First-principles data

Formula; Space group; Case; Method; Remark; Result
HfGa2-type TiAl2; -; r2SCAN structure; HSE06 + Boltzmann transport with a constant mean free path; "the same calculation in r2SCAN missed its lab check; so anisotropic that a polycrystal's value can lie far from the mean"; "295 K Hall concentration (unsigned, from the mean Hall coefficient) 5.72 ×10²² cm⁻³; Hall mobility at 295 K divided by the mean free path in nm 0.510 cm²/(V s)"
cleavage of hydrogen from surface-bound AlHF2, with AlF2 and H both staying adsorbed, on Al3Ta(110) terminated by aluminum; -; -; RPBE//rev-vdW-DF2; the top lies below the separated reactants or products; "activation energy (Ea) relative to the adsorbed reactant state 0.51 eV; energy of the activated complex relative to the reactant in the gas phase -1.03 eV"
NbBr5 + SiH3N(CH3)2 → Nb(N(CH3)2)Br4 + SiH3Br (ligand exchange, gas phase); -; -; ωB97M-V//ωB97X-D3(BJ); not checked against measurements; "ΔH of reaction at 298 K -51.7 kJ/mol; reaction free energy ΔG at 100 °C and 1 bar -51.8 kJ/mol; reaction free energy ΔG at 200 °C and 1 bar -51.6 kJ/mol; reaction free energy ΔG at 300 °C and 1 bar -51.4 kJ/mol; reaction free energy ΔG at 400 °C and 1 bar -51.2 kJ/mol"
single oxygen vacancy co-decorated with H and F near the amorphous HfO2/amorphous In2O3 heterointerface; -; 0.6 Å into the amorphous In2O3 from interface 1; HISS; "one site in one model; a lower structure may be missing; its depth differs with its charge; not checked against measurements"; "passivation energy relative to H2 and F2 molecular reservoirs (negative = exothermic), EF at midgap of amorphous In2O3 -5.36 eV; passivation reaction energy (negative if exothermic) from HF (Fermi level at mid-gap of amorphous In2O3) -2.32 eV"
Si(nPr)Cl3 adsorbed on Co(0001), with a full layer of H in fcc hollows; -; coverage 1.19 per nm², intact; r2SCAN+rVV10; -; shortest nonbonded H···Co distance between adsorbate H and surface Co 3.02 Å
gaseous AlCpH2; -; name: (cyclopentadienyl)dihydridoaluminium; ωB97M-V//ωB97X-D3(BJ); "not checked against measurements; the ion is at best metastable"; "adiabatic electron affinity (rearranged anion) 0.00 eV; vertical detachment energy of the rearranged anion 1.13 eV"
a-InGaZnO4 at a low density of 4.75 g/cm³; -; "In atom (bonded to 6 O; 3.85 Å from the defect) at interstitial H (charge -1; as H on metal; nearest metals In at 1.7 Å, Zn at 3.2 Å, Ga at 3.4 Å, Ga at 3.7 Å and Zn at 3.8 Å)"; HSE06 on r2SCAN geometries; "such values missed their lab check, which had only other elements; a learned potential made the glass; usually not the lowest form at this charge"; ¹¹⁵In quadrupole coupling C_Q (eQV_zz/h) 407 MHz
isolated sulfur atom on freestanding graphene with a one-ring, six-atom nanopore whose 6 rim carbons are replaced by oxygen; -; -; HSE06-D3(BJ) on r2SCAN+rVV10 geometries; "r2SCAN+rVV10 missed the one such barrier measured; assumes that the spin changes freely; partly strain, at r2SCAN+rVV10's lattice constant"; energy barrier for passing through the sheet from the landing site 1.90 eV
gas-phase dissociative electron attachment e⁻ + AsHMe2 → AsHMe + CH3⁻; -; -; ωB97M-V//ωB97X-D3(BJ); not checked against measurements; thermochemical threshold at 0 K 2.64 eV
layer of adsorbed NH on Si/Ti-terminated C54-phase TiSi2(131) (lattice parameters a < b < c); -; 1.11 nm² cell; rev-vdW-DF2; -; "work function of the adsorbate-covered surface at 0.9 per nm² 4.13 eV; mean atoms-in-molecules (Bader) net charge per adsorbate at 0.9 per square nanometre -1.34 e; work function of the adsorbate-covered surface at 3.6 per nm² 3.41 eV; mean atoms-in-molecules (Bader) net charge per adsorbate at 3.6 per square nanometre -1.39 e; work function of the adsorbate-covered surface at 5.4 per nm² 2.95 eV; mean atoms-in-molecules (Bader) net charge per adsorbate at 5.4 per square nanometre -1.43 e"
bare TiN(100); -; "C atom (in C8H10O2Ru; bonded to O and Ru; C-O 1.19 Å, C-Ru 1.80 Å) of the adsorbed product of the step Ru(dmbd)(CO)3 → Ru(dmbd)(CO)2* + CO* (dmbd = 2,3-dimethylbutadiene), coverage 0.86 per nm²"; PBEsol ΔSCF on r2SCAN+rVV10 geometries; "its lab check passed, but had no case like this; the product may have lower forms"; EB(C 1s) (EF = 0, calibrated to one experimental line) 286.34 eV
SiMe2(NMe2)2 adsorbed on β-Si3N4(0001) with 6.0 OH and 6.0 NH per nm²; -; coverage 0.67 per nm², intact; rev-vdW-DF2//r2SCAN+rVV10; "not checked against measurements; the surface is metastable, as it has a lower form"; electronic adsorption energy ΔE_ads, exothermic negative -0.92 eV
wurtzite GaN with Er on 41.7% of the cation sites; -; stress-free, one quasi-random Ga28Er20N48 cell, lowest unconstrained path found for polarization reversal in 48 formula units; r2SCAN+rVV10; 4f levels left out; "average volume per cation in the transition-state structure 27.54 Å3; c/a ratio at the transition state 1.530; calculated electronic band gap (at the transition state) 2.01 eV"
cubic CoSi; #198; (110) surface, outer planes as cut: Co/Co/CoSi/Si at depths of 0.0/0.2/0.9/1.5 Å; r2SCAN+rVV10//rev-vdW-DF2; not checked against measurements; surface energy per unit area (at mid-range chemical potentials) 3.28 J m-2
a-InGaZnO (In:Ga:Zn = 3:1:2); -; 24 Zn atoms, defect-free, quenched sample 3; DFT (r2SCAN); "not checked against measurements; a learned potential made the glass"; "initial-state ΔBE(Zn 1s), avg. of the 18 atoms bonded to 4 O vs. avg. of all Zn 0.00 eV; initial-state ΔBE(Zn 1s), avg. of the 5 atoms bonded to 5 O vs. avg. of all Zn -0.16 eV"
hydrogenated a-Si containing 10 atomic percent hydrogen (represented by H12Si108); -; one NH3 molecule, at one cell's bottleneck, centred 1.72 Å from the nearest atom of the undisturbed glass, closest contact H to H 1.70 Å; rev-vdW-DF2 on r2SCAN+rVV10 geometries; "not checked against measurements; a learned potential made the glass; for the intact gas, which may also react with the glass; what the saddle joins is unconfirmed; a lower path may be missing; the top is approximate, as no saddle converged"; "energy barrier for permeation from the gas phase to the highest saddle point on the most favourable path through the glass 1.58 eV; activation energy for diffusion, from the most stable site to the top of the easiest path through the glass 1.72 eV"
gas-phase dissociative electron attachment e⁻ + ZnH(OEt) → Zn(OEt)⁻ + H; -; -; r2SCAN-D4//ωB97X-D3(BJ); not checked against measurements; thermochemical threshold at 0 K 1.77 eV
the gas-phase dissociative electron attachment e⁻ + disilazane → SiH3NH + SiH3⁻; -; -; B2GP-PLYP-D3(BJ)//ωB97X-D3(BJ); not checked against measurements; thermochemical threshold at 0 K 3.39 eV
bare InP(111)A-(2×2); -; "reaction Zn(C2H5)2(g) → ZnC2H5* + C2H5* (dissociative adsorption; ZnC2H5 goes to the P atom and C2H5 to the In atom) at two bonded surface atoms (bare In and bare P), 1.80 nm² cell"; HSE06-D3(BJ)//r2SCAN+rVV10; not checked against measurements; "E_ads before reaction (negative = bound) -0.88 eV; reaction energy from separated reactants to product -2.36 eV"
gas-phase reaction Pt(EtCp)2 → Pt(EtCp) + EtCp; -; -; r2SCAN-D4//PBE0-D3(BJ); not checked against measurements; bond dissociation enthalpy at 298 K 308.0 kJ/mol
Si(001)-(2×1):H with one Ge atom immediately below the reaction site, which is itself not part of the H coverage; -; reaction Cl* + H* → HCl(g) (recombinative desorption) at neighbouring atoms of two dimers in one row (Si-Cl and Si-H), 2.36 nm² cell; r2SCAN+rVV10; -; "R(Cl-H) in the transition-state geometry, new bond 1.35 Å; transition-state interatomic distance of the Si–H bond broken in the reaction 2.19 Å; transition-state interatomic distance of the Si–Cl bond broken in the reaction 3.37 Å; lower bound on the size of the imaginary frequency along the reaction coordinate at the TS 107 cm-1"
AlN; -; Al-site Ag; DD-RSH-CAM; less sure for a partly filled d or f shell; "(+1/+4) defect level above the top of the valence band 0.34 eV; (+1/+4) defect level below the bottom of the conduction band 6.06 eV; (0/+1) defect level above the top of the valence band 1.68 eV; (0/+1) defect level below the bottom of the conduction band 4.72 eV; (−1/0) defect level above the top of the valence band 2.25 eV; (−1/0) defect level below the bottom of the conduction band 4.15 eV"
t-Hf0.5Zr0.5O2:Y (P42/nmc) with 18.8% Y on the cation sublattice and 4.69% charge-compensating V_O on the O sublattice; -; stress-free, one quasi-random Hf13Zr13Y6O61 cell; hybrid DFT (HSE06); "not checked against measurements; the tetragonal cell is distorted, and is tetragonal only on average; nearer to cubic than to tetragonal"; calculated electronic band gap (counting any defect levels) 5.64 eV
methyl-terminated OSG (SiCOH) with Me/Si ≈ 0.33 (Si30C10O55H30 cell); -; one HF molecule, at one cell's bottleneck, centred 2.5 Å from the nearest atom of the undisturbed glass, closest contact H to O 2.26 Å; r2SCAN+rVV10; "the glass is a bond-switching model; a lower path may be missing"; "diffusion jump length λ 2.3 Å; max. net displacement of a matrix atom in the diffusion jump 0.3 Å; energy barrier for that single jump from its higher-energy side at coarser settings 0.14 eV; hopping barrier for that one jump from its deeper minimum, using coarser settings 0.21 eV"
phosphorus–osmium neutral-atom pair in isolation; -; lowest electronic state found, relative to the separate atoms; scalar-relativistic LDA; "not checked against measurements; lacks spin-orbit coupling, which matters here"; "E_int at R = 1.5 Å 4.481 eV; E_int at R = 1.6 Å -0.467 eV; E_int at R = 1.8 Å -5.093 eV; E_int at R = 2 Å -6.013 eV"
GaAs; -; As-site N, with the pure elements as reservoirs; rev-vdW-DF2 with HSE06 band edges; not checked against measurements; "formation energy with the Fermi level at midgap 0.90 eV; q minimizing the formation energy E_f(q) at EF = Eg/2 above the VBM 0.00 e"
CH3C(CH2)(CH3)N on Mo(111); -; -; rev-vdW-DF2; this method missed its lab check; formation energy referenced to gas-phase CH4, NH3 and H2 1.78 eV
dissociative electron capture by gaseous Cu(NH2)2 to form the Cu(NH2)⁻ anion and neutral NH2; -; -; ωB97M-V//ωB97X-D3(BJ); "not checked against measurements; the double hybrid and the other functionals disagree"; thermochemical threshold at 0 K 2.03 eV
gas-phase EI fragmentation pathway SiH2FCl + e⁻ → SiH2F + Cl⁺ + 2e⁻; -; -; ωB97M-V//ωB97X-D3(BJ); not checked against measurements; thermochemical threshold at 0 K 17.94 eV
gas-phase dissociative electron attachment e⁻ + SiCl3(OSiMe3) → SiCl3 + OSiMe3⁻; -; -; r2SCAN-D4//ωB97X-D3(BJ); not checked against measurements; thermochemical threshold at 0 K 2.77 eV
amorphous Si4O5N2; -; reaction Si-N + H2O → Si-OH + H-N of one molecule with one Si-N bond, mean over 3 typical bonds; r2SCAN+rVV10; "this method missed its lab check on reaction energies; a learned potential made the glass; at some sites the attacked bond doesn't fully break"; overall reaction energy from the free gas molecule and guest-free glass to the product (negative if downhill) 0.45 eV
first transition state (TS1) for aqueous Si-O scission in the SiO2 model cluster Si(OH)F2-OSiH3 by HF in the presence of H3O⁺; -; "3 further explicit waters, etchant at 1 mol/L, its parts already together, associative path; at this point: Si-F forms and H transfer"; ωB97M-V/SMD//B3LYP-D4; -; "bond order (Wiberg) of the Si–O linkage to the departing fragment 0.77; IAO charge on the central Si atom 2.04 e; IAO partial charge of the leaving oxygen atom -1.01 e; Wiberg index of the developing Si···F bond 0.17"